CuAuSn (F-43m)
functional: r2SCAN
calculated E_gap: 0.00 eV

LaCu₂P₂(100) (I4/mmm), 5.8 Å film
functional: PBEsol
calculated E_gap: 0.00 eV

RbLiSe (P4/nmm)
functional: HSE06
calculated E_gap: 3.45 eV

WCo₈ (I4/mmm)
functional: HSE06
calculated E_gap: 0.00 eV

Mg₈Au₃Sn₂(110) (Cmmm), 7.6 Å film
functional: HSE06
calculated E_gap: 0.00 eV

Hf₂Ni₂Zn₃(100) (C2/m), 4.1 Å film
functional: HSE06
calculated E_gap: 0.00 eV

Ba₃MgAg₂ (P4/mmm)
functional: HISS
calculated E_gap: 0.00 eV

Ta2Te5Se3 (Pm)
functional: HSE06
calculated E_gap: 0.00 eV

ScPd₇Ge₂(100) (I4/mmm), 8.0 Å film
functional: HSE06
calculated E_gap: 0.00 eV

LaPdCuGa(11-20) (R3m), 6.5 Å film
functional: HSE12s
calculated E_gap: 0.00 eV

bcc Au(311), 9.3 Å film
functional: HISS
calculated E_gap: 0.00 eV
expt.: bulk Au (Fm-3m): band gap = 0 eV (a metal, no gap)

ordered LiBr₀.₅I₀.₅(010) (Cm), 8.6 Å film
functional: r²SCAN+D3(BJ)-ATM
calculated E_gap: 5.22 eV

GaAlBAs3 (Imm2)
functional: TPSSh
calculated E_gap: 1.28 eV

Ba₂SrSb₂(10-11) (P-3m1), 12.3 Å film
functional: LDA
calculated E_gap: 0.76 eV

Sc₂PtSn (P4/mmm)
functional: vdW-DF
calculated E_gap: 0.00 eV

Mo₂W₆Cr (Immm)
functional: HISS
calculated E_gap: 0.00 eV